AgInSnTe2Se2 in P1, #1 / DFT-PBEsol / Hill shear modulus 14.50 GPa / E_Hill 37.15 GPa / ω_max(Γ) of the simulation cell 215.7 cm-1 / energy relative to the composition-weighted average of AgInSnTe4 and AgInSnSe4 in their I-4 forms 4.393 meV atom⁻¹ / isotropic Poisson ratio (VRH) 0.281 / longitudinal acoustic velocity (polycrystalline average) 2.836 km s⁻¹
intermetallic LiTaOsSn in F-43m, #216 / PET-OMat-S (machine-learned potential) / bulk modulus B0 177 GPa
copper silicide Cu3Si2 in R-3m, #166 / r²SCAN+SOC / DOS near EF (about ±0.2 eV) 0.250 states/eV per atom
SrMg3O4 in Pm-3m / DFT (r2SCAN) / average volume per atom 11.9 Å3/atom
Pt3STe5 in R3, #146 / rVV10 / bulk modulus B0 52 GPa
SnSb2Te4 in R-3m, -1.2% biaxial strain in the (0001) plane / DFT (LDA) / E(ε) − E(0) 2.184 meV atom⁻¹ / ⟨σ∥⟩ (tension positive) -0.941 GPa
scandium nickel rhodium boride Sc2Ni3Rh3B4 in Cmmm, #65 / HISS (remark: doubtful: the cell and its end members may not have kept one structure) / energy relative to the composition-weighted average of ScRh3B2 and ScNi3B2 in their P6/mmm forms 12.77 meV atom⁻¹
Ba2CuNiO4 in C2/m / optB88-vdW / maximum spin magnetic moment on a single atom 0.446 μ_B
intermetallic NiCu7 in Fm-3m, #225 / DFT (LDA) / calculated bandgap 0.00 eV
scandium copper gallium oxide ScCu2GaO4 in P-3m1, #164 / DFT (r2SCAN) / calculated bandgap 1.39 eV
potassium hexafluorotantalate(V) in R-3, #148 / DFT (LDA) / calculated bandgap 6.56 eV
scandium lanthanum gallium oxide Sc4La3GaO12 in P-1, #2 / optB88-vdW (remark: doubtful: it includes the strain energy of another functional's geometry) / ΔEf -3.43 eV per atom
InGa4Sb2As3 in R3m, #160 / PET-OMat-S (machine-learned potential) / ΔEf -0.18 eV per atom
MgSc2GeO6 in P-3m1, #164, biaxially strained by -1.6% in the (0001) plane / DFT (r2SCAN) / lattice constant a 3.159 angstrom / c-axis length 13.76 angstrom / calculated density 3.950 g cm⁻³ / average nearest-neighbour interatomic distance 1.961 angstrom / minimum first-shell distance around O 1.888 angstrom / distance from oxygen to the furthest atom in its first coordination sphere 2.013 angstrom
InGa2BP4 in R3m, #160, biaxially strained by +0.5% in the (0001) plane / GFN1-xTB (tight binding) (remark: without LO-TO splitting) / highest optical phonon frequency at Γ 648 cm-1
intermetallic TiMo3 in Fm-3m, #225 / EAM (force field) / average volume per atom 16.0 Å3/atom
CaPbSeO6 in P312, #149 / HISS+SOC / calculated direct gap Eg,dir 4.513 eV / Hill shear modulus 52.53 GPa / E_Hill 136.2 GPa / elastic stiffness coefficient c11 261.5 GPa / elastic stiffness coefficient c12 139.4 GPa / elastic stiffness coefficient c13 51.39 GPa
intermetallic NbPdZn2 in P4/mmm, #123 / PET-OMat-S (machine-learned potential) / minimum optical phonon frequency ω_min at the Γ point (imaginary modes negative) 119.5 cm-1
silver tin selenide Ag2SnSe3 in Imm2, #44 / MACE-MPA-0 (machine-learned potential) / bulk modulus B0 40 GPa
TiNbGe in Pmm2 / DFT-PBEsol / average volume per atom 16.2 Å3/atom
manganese distannide in I4/mcm, #140 / DFT (r2SCAN) / ΔEf 0.03 eV per atom [lab value: formation enthalpy -27.4 kJ/mol (tetragonal, 298 K)]
cesium rubidium aluminum sulfide CsRbAl2S4 in C2, #5, -1% [010] uniaxial strain / DFT (r2SCAN) / calculated bandgap 3.97 eV
lanthanum scandium platinum germanide LaScPt2Ge2 in P-3m1, #164 / DFT-PBEsol / lattice constant a 4.361 angstrom / c-axis length 7.055 angstrom / calculated density 10.28 g cm⁻³ / average nearest-neighbour interatomic distance 2.698 angstrom
niobium vanadium nitride NbVN2 in Pmm2, #25, 1/1 SL / DFT-PBEsol (remark: doubtful) / ħω_p (directional average) 1.639 eV